Computed values

| Formula | Space group | Functional | Formation energy [eV per atom] |
|---|---|---|---|
| K2AuCuTe2 | C2/m | DFT (PBEsol) | -0.6 |